According to HSE06, a Rh substitutional on Co (Rh_Co) (site 1 of 3) in UCo₃ (space group C2/m) (site fraction 1/27) has a D(E) averaged from about 0.4 eV below to about 0.4 eV above EF of 0.768 states/eV per atom.

According to r2SCAN+D3(BJ), Sc₆Zr₃S₂O (space group C2/m) has a D(E) averaged from about 0.4 eV below to about 0.4 eV above EF of 0.879 states/eV per atom and a mixing enthalpy with respect to Cmmm Sc₂ZrO and Cmmm Sc₂ZrS of 24.46 meV atom⁻¹.

According to r2SCAN, a neutral missing Fe atom (v_Fe) in Mg₂FeRh₄Ge (space group P4/mmm) (32-atom supercell) has a D(E) averaged from about 0.4 eV below to about 0.4 eV above EF of 0.353 states/eV per atom, an electron spin polarization in an energy window around EF of -0.01 %, a total spin moment ms of the cell of 13.86 μ_B and a maximum atom-resolved spin moment of 3.558 μ_B.

At the HSE06 level, TaNbSi (space group Fmmm) shows a D(E) averaged from about 0.4 eV below to about 0.4 eV above EF of 0.463 states/eV per atom.